First-principles data

compound & case & functional & remark & result \\
\hline
W on Ga's site near the interface of amorphous Al2O3 on amorphous InGaZnO4 & 6.7 Å into the amorphous InGaZnO4 from interface 1 & HISS & one site in one model; shallow levels aren't counted; includes a wider rearrangement of the stack & q for E$_{VBM}$ ≤ E$_F$ ≤ E$_{CBM}$ in a-InGaZnO$_4$ 3 e \\
amorphous SiO$_2$ with a surface OH density of 4.1 nm⁻² & surface O atom (bonded to Si, and to Hf of the adsorbate; 0.7 Å below the adsorbate-free surface's top heavy atom; one of 2 alike) beside the adsorbed product of the step O-H* + O-Hf(MeCp)2(OMe)* → (O)2Hf(MeCp)2* + MeOH (earlier: Hf(MeCp)2Me(OMe) binds at O-H and loses Me as CH4), coverage 0.69 per nm² & r2SCAN ΔSCF on r2SCAN+rVV10 geometries & its lab check passed, but had no case like this; one small patch, and a learned potential made the glass; the surface is metastable, as it has a lower form; the product may have lower forms & binding energy E$_b$ of the oxygen 1s level with respect to the vacuum level of the surface without adsorbates (calibrated to one measured line) 536.47 eV; ΔE$_B$(O 1s) relative to the substrate line -1.73 eV; O 1s initial-state shift vs. the substrate line -1.03 eV; ΔBE_final(O 1s) vs. substrate peak -0.70 eV \\
GaN:In (33.3 cat%), layered hexagonal structure with the layers fixed flat & clamped to the wurtzite phase's (0001) plane at +1% biaxial strain, one quasi-random Ga32In16N48 cell & r2SCAN+rVV10 & not checked against measurements & lattice constant a 3.328 Å; unit-cell dimension along the c axis 5.140 Å \\
gaseous Fe(PF3)2⁺ & quartet, cation of: bis(trifluorophosphine)iron & ωB97X-D3(BJ) & - & stockholder (Hirshfeld) charge on Fe 0.36 e; Hirshfeld charge on each trifluorophosphine ligand 0.32 e; Hirshfeld spin density on Fe 3.00; Hirshfeld spin population on each trifluorophosphine ligand 0.00 \\